According to r2SCAN+rVV10, Mg3GeO4 (Cm) has a harmonic mean of the directional hole effective masses of 2.241 m0.
At the LDA level, ordered W₀.₅Mo₀.₅O₂ (Cm) (at 3 gigapascals) shows a harmonic mean of the directional hole effective masses of 0.385 m0.
According to LDA, ordered Sn₀.₅Si₀.₅O₂ (I4̄m2) has a harmonic mean of the directional hole effective masses of 2.646 m0.
At the PBE+U level, tetragonal lead titanium oxide (ε_biax = +0.8% in the (110) plane) shows a harmonic mean of the directional hole effective masses of 0.587 m0, an elastic strain energy of 0.598 meV per atom and an average in-plane stress (σxx + σyy)/2 (tensile > 0) of 1.242 GPa.
At the LDA level, SnGeSi₂O₈ (P2/m) (ε_biax = +1.5% in the (001) plane) shows a harmonic mean of the directional hole effective masses of 1.359 m0.
At the PBE level, MgCd₂ZnTe₄ (I4̄) (+1% biaxial strain parallel to (001), zero out-of-plane strain) shows a harmonic mean of the directional hole effective masses of 0.217 m0, an elastic strain energy of 1.383 meV per atom and an average in-plane stress (σxx + σyy)/2 (tensile > 0) of 0.762 GPa.
At the r2SCAN level, Ca4PdO6 (R-3c) (remark: doubtful) shows a harmonic mean of the directional hole effective masses of 1.948 m0.
At the mBJ level, luzonite-type Ga₀.₇₅Al₀.₂₅As (ε_biax = +2.4% in the (001) plane) shows a harmonic mean of the directional hole effective masses of 0.191 m0.
According to PBEsol, InGaAlP₃ (P3m1) has a harmonic mean of the directional hole effective masses of 0.248 m0, an isotropic shear modulus μ (Hill approximation) of 41.56 GPa, an isotropic Young's modulus in the Voigt–Reuss–Hill (VRH) scheme of 105.9 GPa, an elastic modulus C11 of 140.6 GPa and an elastic modulus C12 of 49.61 GPa.
According to PBEsol, chalcopyrite AIS (ε_biax = +2% in the (110) plane) (remark: doubtful: the gap is so narrow that the bands may be inverted) has a harmonic mean of the directional hole effective masses of 0.155 m0.
At the PBEsol level, Zn₂SO (Cm) (applied [001]–[100] shear of +4.5%) shows a harmonic mean of the directional hole effective masses of 0.451 m0, an elastic strain energy of 3.024 meV per atom and a τ of 1.425 GPa.
According to PBE, LuYGa2O6 (P4/mmm) has a harmonic mean of the directional hole effective masses of 0.797 m0.